Simulation summary

We ran DFT-r2SCAN on Y2Si (space group I4/mmm) and found that its ΔEf is -0.61 eV atom⁻¹.
We ran r2SCAN+rVV10 on the CrSb(0001)/Ca2PI(0001) interface and found that its shortest interatomic distance across the interface is 2.83 Å and its interface dipole potential is -0.291 eV.
When the trigonal La2O3(0001)/TlInSe2(100) interface, coincidence cell 2 is calculated with r2SCAN+rVV10, the ideal work of separation (W_sep) is 0.562 J m⁻², the shortest interatomic distance across the interface is 2.50 Å and the interface dipole potential is -1.21 eV.
We ran r2SCAN+rVV10 with HSE06 band edges on RbLaSe2(0001) deposited on RbNdSe2(0001), coincidence cell 3 (remark: 4f levels left out) and found that its VBM of RbLaSe2 relative to RbNdSe2 is -0.185 eV and its CBM of RbLaSe2 relative to RbNdSe2 is 0.177 eV.